- Rb2PbLa6SnTe6 [Fm-3m]: r2SCAN+rVV10 mean atomic volume 36.3 Å3/atom
- F2NbTe [P21/m]: r2SCAN+rVV10 formation energy -2.22 eV/atom